DFT results

## amorphous Al₂O₃ with 7.2 OH/nm², reaction O-H* + MoOCl4 → O-MoOCl3* + HCl at a full inhibitor layer of ethanol (bound by EtOH + OH* → C2H5O* + H2O; 5.4 per nm²), less one molecule per cell,, A = 1.11 nm² per cell
rev-vdW-DF2//r2SCAN+rVV10 results
remark: not checked against measurements; one patch of a glass that a learned potential made; the slab has a lower form
ΔE, separated reactants → adsorbed products: 0.49 eV
net reaction energy with reactants and products at infinite separation: -0.10 eV

## reaction MoCp(NO)* → Mo(NO)* + (Cp)* on Mo(110)
RPBE//rev-vdW-DF2 results
remark: this method puts whole depositions too far uphill; a ligand is bound by another atom than usual
reaction energy at infinite separation of the adsorbed species: 0.49 eV